Calculated properties

beta-LaSc₃(BO₃)₄ was studied in Boltzmann equation in r2SCAN, where its proportion of κ_L due to wave-like phonon tunnelling at 300 K (Boltzmann equation, r2SCAN) equals 21.55 %, its ratio of maximum to minimum directional lattice thermal conductivity at 300 K from the Boltzmann transport equation with the r2SCAN functional equals 1.00, its κ_lat along the lowest-conductivity axis (T = 300 K, r²SCAN) equals 2.88 W/m·K, its average phonon broadening relative to mode frequency at 300 K from the BTE with the r2SCAN functional equals 2.80 % and its average lattice thermal conductivity at 300 K from the Boltzmann transport equation with r2SCAN equals 2.88 W/m·K. Experiment gives LaSc3(BO3)4 (monoclinic, C2/c) a thermal conductivity of 3.2 W/(m K) (single crystal, 300 K, undoped).
AgCuCdSiTe4 (I-4) (temperature: 600, carriers: electrons, doping: 19) was studied in r2SCAN's bands with HSE06's correction to the gap (with spin-orbit coupling), where its calculated band gap with SOC equals 0.95 eV.
Within r2SCAN+rVV10, ordered Mg₀.₅Zn₀.₅S (No. 115) is found to have a maximum M_2 (longitudinal acoustic mode) of 0.65 10⁻¹⁵ s³/kg, a maximum Brillouin figure of merit n⁷p²/(ρv) of 52.1 10⁻⁹ m² s/kg, a pressure dependence of the mean index of refraction d⟨n⟩/dP of 1.17 10⁻³ per GPa and a maximum stress-optic constant C of 14.2 per TPa.
Within G0W0@r2SCAN, CsBeF3 (Pnma) is found to have a minimum vertical gap from one-shot GW before the excitonic correction of 11.75 eV.